Simulation summary

surface reaction CHNH_ads → CNH_ads + H_ads on single-crystal Mo(321) by harmonic transition-state theory on optB88-vdW//rev-vdW-DF2 (remark: the same calculation in rev-vdW-DF2 missed its lab check on barriers) => log10(kf/s⁻¹) at 200 °C 8.4, log10(kf/s⁻¹) at 300 °C 9.3, log10(kf/s⁻¹) at 400 °C 9.9, log10 of the reverse rate coefficient in s⁻¹ per surface site at 300 °C, for unit coverages of the reacting species 4.5
reaction Rh(C2H4)2(Cp)* → Rh(C2H4)(Cp)* + C2H4* on Rh(111) precovered with 10.2 O per nm², 1.57 nm² cell by harmonic transition-state theory on optB88-vdW//rev-vdW-DF2 (remark: the same calculation in rev-vdW-DF2 missed its lab check on clean surfaces' barriers; includes a transfer of charge that depends on the cell, and is probably overstated; may be too fast, as any rise to the separated fragments isn't counted) => log10(kf/s⁻¹) at 200 °C 9.7, log10(kf/s⁻¹) at 300 °C 10.4, log10(kf/s⁻¹) at 400 °C 10.9